First-principles data

| Compound | Space group | Case | Theory | Remark | Result |
|---|---|---|---|---|---|
| TiIr4Zn2Ga | P4/mmm | neutral Ga vacancy, 32-atom cell | r2SCAN | - | mean radial displacement of the defect's first coordination shell (positive outward) 0.001 Å; largest atomic shift in the host crystal 0.068 Å |
| BiSO | I4/mmm | neutral Bi vacancy, 30-atom cell | LDA | - | theoretical HOMO-LUMO gap 0.000 eV |
| NpAsSe | P4/nmm | neutral As vacancy, 24-atom supercell | r2SCAN | doubtful | net spin magnetisation per cell 30.08 μB |
| KFeCr2O8 | C2/m | - | HSE06 | not the ground state | theoretical maximum gap around the Fermi energy 2.797 eV; theoretical HOMO-LUMO gap 2.797 eV; largest on-site spin moment 4.152 μB |
| InNiO3 | R3c | - | r2SCAN | - | theoretical VBM–CBM gap 0.0 eV |
| In3Ga3N3PAs2 | P1 | - | PET-OMAD-S (machine-learned potential) | - | ΔHf 0.0 eV per atom |
| Sc4Hf4Bi3As | I4mm | - | PBEsol | - | density of states N(E) averaged over approximately EF ± 0.4 eV 0.810 states/eV per atom; mixing enthalpy with respect to P4/nmm ScHfBi and P4/nmm ScHfAs 26.14 meV/atom |
| RuRh3 | Pm-3m | neutral Rh vacancy, 32-atom cell, Rh-rich | revTPSS | doubtful: it includes the strain energy of another functional's geometry | defect formation energy 2.7 eV |
| La3Ga | P63/mmc | Al substituting for Ga, 1 in 6 | PBEsol | - | energy of substitution 0.3 eV |
| Ta2WVS8 | Pmm2 | P atom occupying a S lattice site (next to 1 Ta and 2 V), 1 in every 16 substituted | r2SCAN+D3(BJ) | - | lattice parameter along the a axis 3.265 Å; lattice parameter b 12.13 Å; unit cell dimension c 5.661 Å; doped-site bond distance d_avg, averaged over the 3 nearest neighbours 2.376 Å; per-atom volume change ΔV/V0 -0.260 % |
| AgCu3Al3 | R3m | - | r2SCAN+SOC | - | theoretical VBM–CBM gap 0.0 eV |
| Ag5PO4Te | P4/nmm | Bi atom occupying a Te lattice site, 1 in every 4 substituted | optB88-vdW | - | theoretical HOMO-LUMO gap 0.000 eV |
| Mo4Ni3 | P6/mmm | Cu atom occupying a Ni lattice site, 16.7% Cu doping | rev-vdW-DF2 | - | density of states N(E) averaged over approximately EF ± 0.4 eV 1.113 states/eV per atom |
| MgTi2Ir2 | - | (101)-oriented film, thickness t ≈ 11 Å (ordered-cell indices) | HSE06 | - | theoretical VBM–CBM gap 0.0 eV |
| Rb4IrO4(100) surface | I4/m | 8.2 Å slab | HISS | not the ground state | theoretical VBM–CBM gap 1.9 eV |
| GdScGe(001) surface | I4/mmm | 15.5 Å slab | HSE06 | - | workfunction 2.7 eV |